Calculated properties

beta-trisilicon tetranitride, sulfur incorporated on the nitrogen sublattice, N site in a shell of 3 Si, mean radius 1.74 Å, charge states -1 and -2 with net moments of 0 μB and 1 μB respectively, the -1 state being metastable by HSE06 (remark: it has rearranged away from the named sites; one charge is never the lowest (negative U); such values missed their lab check) -> relaxation energy in charge state -1, from the equilibrium geometry of charge state -2 1.12 eV, mean number of phonons emitted (Huang–Rhys factor) on relaxing in charge state -1 from the charge -2 geometry 36, effective vibrational energy ħΩ of the charge -1 state along the -1/-2 configuration coordinate 27 meV, relaxation energy in charge state -2, from the equilibrium geometry of charge state -1 1.26 eV, mean number of phonons emitted (Huang–Rhys factor) on relaxing in charge state -2 from the charge -1 geometry 38, effective vibrational energy ħΩ of the charge -2 state along the -1/-2 configuration coordinate 29 meV
zinc-blende Ge0.5Si0.5, zinc at an interstitial site by HSE06 (remark: a lower state may be missing; this method missed its lab check on levels) -> 0–0 transition energy for electron capture starting from charge state +1 0.55 eV, lattice reorganization energy λ (e⁻ capture, initial q = +1) 0.04 eV, emission peak energy for radiative electron capture in charge state +1 0.50 eV, emission bandwidth at room temperature for electron capture by a center of charge +1 0.11 eV
2H-WSe2 (P63/mmc), Bi on W's site, with the pure elements as reservoirs by HSE06 (remark: a lower state may be missing; a hybrid suits this metal reservoir poorly; not checked against measurements) -> formation energy with the Fermi level at midgap 5.07 eV, q minimizing the formation energy E_f(q) at E_F = E_g/2 above the VBM -1 e, ΔE_f(q = 0) with the Fermi energy at the VBM 5.28 eV, ΔE_f(q = -1) with the Fermi energy at the VBM 5.82 eV
HCl adsorbate on a distorted, bare cubic TaN(100) slab, coverage 0.65 per nm², reacted: split into Cl (on Ta) and H (on Ta), 1 Cl-H bond opened by RPBE (remark: the same calculation in r2SCAN+rVV10 missed its lab check; the thin slab distorts; the surface is metastable, as it has a lower form) -> energy of reactive adsorption from the gas phase, negative for exothermic adsorption -2.12 eV
an O vacancy in amorphous In-Zn oxide (In:Zn = 2:1), mean over sites by DD-PBE0 (remark: a learned potential made the glass; may be too deep; leaves out levels buried in the valence band, so may be too shallow; some of its traps are shallow in r2SCAN, and may ionise in a larger cell) -> occupied defect-state KS energy minus CBM energy, charge 0 -1.41 eV
phosphorus–platinum neutral-atom pair in isolation, lowest electronic state found, relative to the separated-atom limit by scalar-relativistic MP2 (remark: not checked against measurements; lacks spin-orbit coupling, which matters here) -> interaction potential at an internuclear distance of 1.6 Å 1.089 eV, interaction potential at an internuclear distance of 1.8 Å -3.465 eV, interaction potential at an internuclear distance of 2 Å -4.420 eV
single Hf adatom on clean TiN(100) by rev-vdW-DF2 (remark: the same calculation in r2SCAN+rVV10 missed its lab check on metal adatoms; the program warned about an electronic state) -> adsorption energy referenced to the isolated gas-phase atom (negative if bound) -3.829 eV
thermal ALD cycle Rh(acac)(CO)2 / purge / O2 / purge for Rh on Rh(111), doses: 10 Pa for 2 s then 100 Pa for 10 s, with 5 s purges, acac: acetylacetonate by a mean-field microkinetic model on optB88-vdW//rev-vdW-DF2 (worse than guessing on published processes) (remark: this model missed its lab check; depends on steps whose barriers are unknown; the model has no sink for the precursor's carbon, so any that stays limits growth; self-limited growth) -> net Rh growth per cycle at 200 °C 5.3 atoms/nm²
the reactant complex of the gas-phase silylation ScBr3 + SiH4 → Sc(SiH3)Br2 + HBr, singlet by ωB97M-V//ωB97X-D3(BJ) (remark: not checked against measurements) -> ΔH_298 with respect to the isolated reactants -40.2 kJ mol⁻¹
added hydrogen atom in amorphous Ti35Al15N50, in one cell, at the highest saddle of the easiest endless path, with nearby atoms N 1.28, Ti 1.88, Ti 1.92, Ti 2.02 Å away by r2SCAN (remark: a learned potential made the glass) -> imaginary vibrational frequency of H in the fixed host (lowest of three modes) 877 cm⁻¹, second-highest of the three vibrational frequencies of H in the frozen host 1136 cm^-1, H vib. freq. (highest of 3, fixed host) 1370 cm^-1
Mg+Mo co-substituted ZrO2 with the tetragonal P42/nmc structure (cation-site fractions: 3.12% Mg, 3.12% Mo), cell and ions relaxed to zero stress, single Zr30MgMoO64 SQS cell by PBEsol (remark: not checked against measurements) -> average ion-clamped dielectric constant ε_∞ 5.59
atomic Si adsorbed on Mo(110) precovered with 10.7 Si per nm², 1.12 nm² cell by r2SCAN+rVV10//rev-vdW-DF2 (remark: the same calculation in rev-vdW-DF2 missed its lab check on clean surfaces; an adsorbed state may be short-lived) -> ΔE_f [SiH4(g)/H2(g) reference] -0.74 eV, ΔΔE_ads vs. clean surface (positive = weaker binding) 0.46 eV
slab model of the orthorhombic Pca21 Hf0.5Zr0.5O2 (111) surface (free-standing, 5 cation layers), polar axis: c, ordering: alternate Hf and Zr planes, cell area: 45 Å², adsorbed per face: 4 H2O/cell, positive-to-negative face transfer: 1 H⁺/cell by r2SCAN+rVV10 (remark: not checked against measurements) -> mean bond distance from O to its 3 nearest-neighbor cations at the surface the polarization points away from 2.12 angstrom, average net Bader charge of O with 3 cation neighbors at the P− surface -1.32 e, mean bond distance from O to its 4 nearest-neighbor cations at the surface the polarization points away from 2.17 angstrom, average net Bader charge of O with 4 cation neighbors at the P− surface -1.34 e, average bond length of OH coordinated to 1 cation on the negatively polarized surface 2.19 angstrom, avg. Bader partial charge of OH (bound to 1 cation, negative polar surface) -0.69 e
the product complex of the gas-phase ligand exchange VCl4 + Al(CH3)3 → V(CH3)Cl3 + Al(CH3)2Cl, doublet by ωB97X-D3(BJ) -> Al–Cl distance (bond formed in the reaction) 2.27 angstrom, MBO(Al–Cl) for the bond formed during the reaction 0.64
loss of H⁺ from [Co(NO3)(H2O)5]⁺ to give [Co(NO3)(OH)(H2O)4] in water, ligand, in any protonation state: nitrate by ωB97M-V/SMD//B3LYP-D4 with no outer waters and a literature proton hydration energy (remark: this method missed its lab check; the method's mean absolute error on like measurements is 4.1 log units) -> −log₁₀ K_a (T = 25 °C) 9.2, standard Gibbs free energy change for the reaction at 25 °C 52.7 kJ mol⁻¹
slab model of the orthorhombic Pca21 HfO2 (101) surface (free-standing, 8 cation layers), polar c axis, coverage of 1 NH3 per 36 Å² on each face by r2SCAN+rVV10 (remark: not checked against measurements; it may have no barrier to the lower form; only metastable) -> cation layer 7 effective coordination number (layers numbered from the +P face) 6.2, cation layer 8 effective coordination number (layers numbered from the +P face) 5.6